DFT results

DFT (PBEsol) predicts that Pb2TiSnO6 (I4mm) (-1.5% biaxial strain in the (001) plane) has an average volume per atom of 13 Å^3/atom.
DFT (PBE) predicts that hexagonal ordered Ta0.5Nb0.5C (P-6, #174) (at 7.5 GPa) has a volume change of -2.970 %.